DFT results

| Crystal | Space group | Functional | Remark | Result |
|---|---|---|---|---|
| Ga0.875In0.125As/GaAs heterojunction, strained to GaAs (110) | - | HSE06 + SOC | - | electron barrier from the first layer into the second 0.121 eV; hole barrier from the first layer into the second 0.0762 eV; theoretical first layer's gap 1.11 eV; theoretical second layer's gap 1.30 eV |
| BeO(10-10) (P6_3mc)/AgInS2(110) (I-42d) heterointerface | - | r2SCAN+rVV10 with HSE06 band edges | - | valence offset (film less substrate) -2.90 eV; conduction offset (film less substrate) 5.24 eV |
| BaHfN2(001) (P4/nmm)/BaSnO3(100) (Pm-3m) heterointerface | - | r2SCAN+rVV10 with HSE06 band edges | - | valence offset (film less substrate) 1.67 eV; conduction offset (film less substrate) 1.23 eV |
| β-gallia-structured Ga2O3(010) covered by Pt(001) | - | r2SCAN+rVV10 | this method failed a lab check: a work of adhesion's change between two substrates | work of separation 1.86 J/m²; work of adhesion (at most twice the metal's surface energy) 1.86 J/m²; contact angle 105 degrees |
| Mg2Ir5AlB2 (magnesium iridium aluminum boride) | P4/mbm | r²SCAN | - | work of adhesion to Cu(111) by r2SCAN 2.97 J/m²; wetting ratio with Cu(111) by r2SCAN 0.946 |
| NbO2(100) (I4_1/a) on top of CdSnAs2(101) (I-42d) | - | r2SCAN+rVV10 | - | work of separation 0.570 J/m²; shortest distance across 2.27 Å; interface dipole -0.435 eV |
| InAs/Zn0.5Cd0.5S0.1875Se0.375Te0.4375 heterojunction, strained to InAs (110) | - | HSE06 + SOC | - | hole barrier from the first layer into the second 0.399 eV; theoretical first layer's gap 0.300 eV; theoretical second layer's gap 1.28 eV |
| NiSi2/Si(001) | - | r²SCAN | - | interface energy 0.497 J/m² |
| Si(111) (Fd-3m) on top of MgSe2(100) (Pa-3) | - | r2SCAN+rVV10 | - | work of separation 1.43 J/m²; shortest distance across 2.27 Å; interface dipole 0.689 eV |
| HfSi2O6 | C2/c | r²SCAN | - | net moment 0.00 μB/atom |
| Pd3B(010) (Pnma) on top of GaPO4(10-10) (P3_121) | - | r2SCAN+rVV10 | - | shortest distance across 2.20 Å; interface dipole -3.35 eV |
| Pb0.5Ba0.5HfO3/Ba0.5Pb0.5Hf0.5Ti0.5O3 heterojunction, strained to BiIn0.75Lu0.25O3 (001) | - | a dielectric-dependent hybrid + SOC | - | hole barrier from the first layer into the second 0.0936 eV; theoretical first layer's gap 4.41 eV; theoretical second layer's gap 3.61 eV |
| F-43m AlP(110) on P4mm PbTiO3(100) | - | r2SCAN+rVV10 with HSE06 band edges | - | valence offset (film less substrate) 1.25 eV; conduction offset (film less substrate) 0.657 eV |
| Na(100) (Im-3m) on top of NdHg(110) (Pm-3m), fit 2 | - | r2SCAN+rVV10 | - | work of separation 0.772 J/m²; shortest distance across 3.01 Å; contact potential -0.778 eV |
| CuSn2Sb3 (copper tin antimonide) | Cc | r²SCAN | - | bulk modulus 49 GPa |
| IrO2/CdSe(0001) | - | r2SCAN with HSE06 band edges | this method failed a lab check: a barrier's change between two contacts on one III–V crystal; this method failed a lab check: a barrier's change between two nitrides or other such compounds on Si or Ge | electron barrier 0.175 eV; hole barrier 1.24 eV |
| SrSe(100) (Fm-3m)/SrO(100) (Fm-3m) heterointerface | - | r2SCAN+rVV10 with HSE06 band edges | - | valence offset (film less substrate) 0.734 eV; conduction offset (film less substrate) -1.10 eV |
| WSi2N4/WSTe bilayer | - | r2SCAN+rVV10 with HSE06 band edges | - | electron barrier from the lower sheet into the upper -0.0510 eV |
| C2/c Bi2Se3O10(100) on Ibam Ba2ZnSb2(011) | - | r2SCAN+rVV10 | - | work of separation 0.877 J/m²; shortest distance across 2.05 Å; interface dipole 2.21 eV |
| TiN(100) (Fm-3m) on top of AgAlO2(10-10) (P6_3/mmc) | - | r2SCAN+rVV10 | this method failed a lab check: work of separation | work of separation 1.48 J/m² |
| CaCd2As2(10-11) (P-3m1)/SrH2(011) (Pnma) heterointerface, fit 2 | - | r2SCAN+rVV10 with HSE06 band edges | - | valence offset (film less substrate) 2.22 eV; conduction offset (film less substrate) -1.09 eV |
| Rb2SnCl6(110) (Fm-3m)/Ge(110) (Fd-3m) heterointerface, fit 2 | - | r2SCAN+rVV10 with HSE06 band edges | - | valence offset (film less substrate) -3.48 eV; conduction offset (film less substrate) -0.376 eV |
| P63/mmc Hf2S(0001) on F-43m VFeSb(110) | - | r2SCAN+rVV10 with HSE06 band edges | this method failed a lab check: a barrier's change between two metals on one substrate | electron barrier 0.682 eV; hole barrier 0.763 eV |
| β-Al1.5In0.25Ga0.25O3/β-Ga1.25Al0.75O3 heterojunction, strained to β-Al1.5In0.25Ga0.25O3 (−201) | - | a dielectric-dependent hybrid + SOC | - | electron barrier from the first layer into the second -0.412 eV; theoretical first layer's gap 6.36 eV; theoretical second layer's gap 5.93 eV |